Calculated properties

r2SCAN run on WCaSrBaO₆ [No. 216] finished: mass density = 6.25 g cm⁻³, formation energy with respect to competing phases = 38 meV atom⁻¹, cohesion energy = 6.12 eV atom⁻¹
r2SCAN run on Ga₈CoV [No. 227] finished: mass density = 6.26 g cm⁻³, formation energy with respect to competing phases = 61 meV atom⁻¹, cohesion energy = 3.33 eV atom⁻¹, total DOS at the Fermi energy = 0.36 per eV per atom
r2SCAN run on NbSn₂Na₃N₄ [No. 164] finished: mass density = 5.06 g cm⁻³, cohesion energy = 3.99 eV atom⁻¹
PBE run on AgSrSi [No. 187] finished: mass density = 4.87 g cm⁻³, formation energy with respect to competing phases = 92 meV atom⁻¹, cohesion energy = 3.23 eV atom⁻¹, total DOS at the Fermi energy = 0.62 per eV per atom
r2SCAN+rVV10 run on CdBiKO₄ [No. 11] finished: mass density = 5.89 g cm⁻³, formation energy with respect to competing phases = 26 meV atom⁻¹, cohesion energy = 3.62 eV atom⁻¹
r2SCAN+rVV10 run on MoBa₂O₅ [No. 62] finished: mass density = 6.23 g cm⁻³, formation energy with respect to competing phases = -35 meV atom⁻¹, cohesion energy = 5.97 eV atom⁻¹
r2SCAN run on SrBaLi₂N₂ [No. 115] finished: mass density = 3.84 g cm⁻³, formation energy with respect to competing phases = 25 meV atom⁻¹, cohesion energy = 3.31 eV atom⁻¹
PBE run on Hf2MnCo3 [R-3m] finished: mass density = 11.74 g cm⁻³, formation energy with respect to competing phases = -18 meV atom⁻¹, cohesion energy = 5.65 eV atom⁻¹, total DOS at the Fermi energy = 1.26 per eV per atom